[r²SCAN+rVV10 shifted to the HSE06 gap] C₂₂H₁₆CuN₁₀O₆ (space group P1̄): refractive index at long wavelengths = 1.84, electronic permittivity = 3.40, refractive index at 589 nm = 1.90, birefringence at long wavelengths = 0.461, birefringence at 589 nm = 0.526, Abbe number = 19
[r²SCAN+rVV10 shifted to the HSE06 gap] C₁₄H₁₂CoN₄ (space group C2/c): refractive index at long wavelengths = 1.73, electronic permittivity = 2.99, refractive index at 589 nm = 1.77, birefringence at long wavelengths = 0.377, birefringence at 589 nm = 0.429, Abbe number = 22
[r²SCAN shifted to the HSE06 gap] Li2PbZnO4 (space group P2/m): refractive index at long wavelengths = 2.03, electronic permittivity = 4.14, refractive index at 589 nm = 2.10, birefringence at long wavelengths = 0.108, birefringence at 589 nm = 0.115, onset of direct absorption at 1 per μm = 3.39 eV
[r²SCAN+U shifted to the HSE06 gap] MoLaBa₂O₆ (space group P2₁/c): refractive index at long wavelengths = 2.23, electronic permittivity = 4.98, refractive index at 589 nm = 1.86, birefringence at long wavelengths = 0.023, birefringence at 589 nm = 0.311, onset of direct absorption at 1 per μm = 1.79 eV
[r²SCAN+U+rVV10 shifted to the HSE06 gap] CoKCs₂Cl₆ (space group Immm): refractive index at long wavelengths = 1.79, electronic permittivity = 3.20, refractive index at 589 nm = 1.91, onset of direct absorption at 1 per μm = 2.38 eV, calculated onset above band gap = 0.10 eV, onset of direct absorption at 10 per μm = 2.74 eV
[r²SCAN shifted to the HSE06 gap] CaP (space group P6̄2m): refractive index at long wavelengths = 2.71, electronic permittivity = 7.33, refractive index at 589 nm = 3.15, birefringence at long wavelengths = 0.589, birefringence at 589 nm = 0.898, onset of direct absorption at 1 per μm = 1.86 eV
[r²SCAN+rVV10 shifted to the HSE06 gap] Sn₃ULi₂Se₆ (space group C2/m): refractive index at long wavelengths = 3.11, electronic permittivity = 9.67, refractive index at 589 nm = 3.55, birefringence at long wavelengths = 0.216, birefringence at 589 nm = 0.294, onset of direct absorption at 1 per μm = 1.58 eV
[r²SCAN shifted to the HSE06 gap] K2UGeO6 (space group P42/m): refractive index at long wavelengths = 1.76, electronic permittivity = 3.11, refractive index at 589 nm = 1.79, birefringence at long wavelengths = 0.063, birefringence at 589 nm = 0.061, Abbe number = 36
[r²SCAN shifted to the HSE06 gap] Eu₃B₂O₆F₃ (space group C2/c): refractive index at long wavelengths = 1.93, electronic permittivity = 3.73, refractive index at 589 nm = 2.08, birefringence at long wavelengths = 0.221, birefringence at 589 nm = 0.349, Abbe number = 5.0
[r²SCAN shifted to the HSE06 gap + spin-orbit coupling] Li2PbI4 (space group C2/m): refractive index at long wavelengths = 2.29, electronic permittivity = 5.24, refractive index at 589 nm = 2.52, birefringence at long wavelengths = 0.107, birefringence at 589 nm = 0.180, onset of direct absorption at 1 per μm = 2.52 eV
[r²SCAN+rVV10 shifted to the HSE06 gap] Cu₃Se₂O₆F₂ (space group C2/m): refractive index at long wavelengths = 1.94, electronic permittivity = 3.77, refractive index at 589 nm = 2.01, birefringence at long wavelengths = 0.227, birefringence at 589 nm = 0.284, Abbe number = 17
[r²SCAN shifted to the HSE06 gap] CsNH2SO3 (space group Pnma): refractive index at long wavelengths = 1.56, electronic permittivity = 2.43, refractive index at 589 nm = 1.57, birefringence at long wavelengths = 0.022, birefringence at 589 nm = 0.023, Abbe number = 75